Simulation summary

With PET-MAD (a learned potential), we obtain for C hopping along O-Si⁴⁺-O at a thick Si(001)/SiO2 interface, model A (around 18: Si-O-Si 136° and 129°) at +6.0% strain a formation energy with the atom's chemical potential taken in crystalline Si of 4.15 eV and an E_mig of 2.79 eV. Calculations on the pathway for Al(NH2) insertion into the H3Ge-NHSiH3 bond with OrbMol (a learned potential, on PBE0 structures) yield a binding energy (BE) of the intermediate complex of 20.10 kJ mol⁻¹, an insertion TS energy relative to isolated reactants of 35.69 kJ mol⁻¹ and an energy of reaction of -198.92 kJ mol⁻¹. With PET-MAD (a learned potential, unrelaxed), we obtain for B for Si in the film (site 6, with 6 Ti, 1 Ge and 1 Si as neighbours) at a contact of amorphous Ti0.33(Si,Ge)0.67 on Si0.5Ge0.5, sample 2 an energy change on segregation from the bulk of -0.154 eV. Calculations on a (10-12) grain boundary in Ru with B in hole 1 and B in hole 3 with PET-MAD (a learned potential) yield a segregation energy per point defect of -1.22 eV and a volume expansion per unit boundary area of 0.741 Å. Calculations on Sn for Si in plane 5 (site 4, with 4 Si as neighbours) at a contact of amorphous Ti0.33Si0.67 on Si, sample 4 with r2SCAN yield a V_doped − V_undoped of 6.79 Å³, an energy remaining after the dopant is removed of 0.00010 eV and an absolute value of the volume change that persists after the dopant is removed of 0.094 Å³. Calculations on a Σ5(310) GB in Cu with interstitial S at site 1 with r2SCAN (VASP, on a learned potential's structure, coarse mesh) yield a segregation energy per point defect of -0.716 eV and a grain boundary energy (GBE) of 0.402 J/m^2. Calculations on Pb migration along O-Si⁴⁺-O at the Si(110)/SiO2 interface under +5.0% strain (model A, around site 28, Si-O-Si angles 143° and 150°) with PET-MAD (a learned potential) yield a formation energy with the atom's chemical potential taken in crystalline Si of 1.71 eV and a final-state energy relative to the initial state of the hop of 1.53 eV. Calculations on the B-on-Si defect in atomic layer 3 (site 1, next to 4 Si atoms) of the Si/amorphous Zr0.50Si0.50 junction, sample 3 with a tunnelling model on r2SCAN (VASP, relaxed) yield a log10(ρc [Ω·cm²]) of -9.22. Calculations on a Σ5(310) grain boundary in W with Si for its tight atom with r2SCAN (our DFT code, on a learned potential's structure) yield an area-specific resistance (ASR) of 2.040 fΩ m². With PET-MAD (a learned potential, grain ang: 18, relaxed ang: 13), we obtain for Ir Σ11(113) GB + S_Ir (loose site, 3× cell) a segregation energy per point defect of -0.437 eV and a volume expansion per unit boundary area of 0.555 Å. Calculations on Al_Ge at the a-Ti0.33(Si,Ge)0.67/Si0.5Ge0.5 contact (plane 3, site 3, 3 Ge + 1 Si neighbours, sample 4) with r2SCAN yield a V_doped − V_undoped of 0.473 Å³, an energy remaining after the dopant is removed of 0.00065 eV and an absolute value of the volume change that persists after the dopant is removed of 0.18 Å³. With B3LYP-D4 (Psi4, basis: jun-cc-pV(Q+d)Z), we obtain for H2(H3SiO)Si-OH an energy required to break the Si-O bond of 5.413 eV and a reaction energy ΔEr with CF• of -2.012 eV. Calculations on the interfacial H hop in Si(001)/SiO2 (model B, O-Si⁴⁺-O route around site 30, ∠Si-O-Si 153°/157°) with HSE06 (VASP, on relaxed structures) yield a final-state energy relative to the initial state of the hop of -0.0179 eV and an E_mig of 1.20 eV. With PET-MAD (a learned potential, unrelaxed), we obtain for Sb for Ge in plane 4 (site 6, with 2 Ge and 2 Si as neighbours) at a contact of amorphous Ti0.50(Si,Ge)0.50 on Si0.5Ge0.5, wide sample 6 an energy change on segregation from the bulk of -0.152 eV. With LDA (CP2K, on a learned potential's structure), we obtain for a (10-13) grain boundary in Ru with O in hole 1 and O for its roomy atom and its tight atom taken out an area-specific resistance (ASR) of 1.312 fΩ m². Calculations on substitutional As on Si site 1 of plane 5, with 4 Si nearest neighbors, in wide sample 1 of an amorphous Ti0.50Si0.50 contact to Si with r2SCAN (VASP, unrelaxed) yield an energy change on segregation from the bulk of -0.27 eV and an electron SBH shift of -0.389 eV.